Simulation summary

ceria (CeO2) by r2SCAN+rVV10 => magnetic moment 0.00 μB/atom